Computed values

## Mo((CH3)3CN)2(N(CH3)2)(NH) adsorbed on Mo/N-terminated β-Mo2N(001)
rev-vdW-DF2 results
remark: the program warned about an electronic state
minimum Mo(ads)-Mo(surf) bond distance: 2.74 Å
shortest N–Mo bond length between adsorbate and surface: 1.96 Å
intra-adsorbate C–C bond length: 1.54 Å
maximum Mo-N bond length within the adsorbate: 2.25 Å
maximum C-N bond length within the adsorbate: 1.47 Å

## MoOBr2 on Mo(110)
rev-vdW-DF2 results
remark: some starts fell apart, so it may be short-lived
minimum Mo(ads)-Mo(surf) bond distance: 2.42 Å
shortest Br–Mo bond length between adsorbate and surface: 2.77 Å
shortest O–Mo bond length between adsorbate and surface: 2.10 Å
maximum Mo-Br bond length within the adsorbate: 2.79 Å
internal Mo-O bond length of the adsorbate: 2.32 Å